HSE06 run on (110)-oriented TaW2Mo surface in #99, film 9.0 angstroms in thickness (remark: doubtful: it includes the strain energy of another functional's geometry) finished: surface energy σ = 3.45 J m⁻²